CaMnRhAs2 (F222); optB86b-vdW; density of states within about 0.4 eV of the Fermi level 0.606 states/eV per atom
BaMgAu2In2 (P-3m1); AM05; density of states within about 0.2 eV of the Fermi level 0.466 states/eV per atom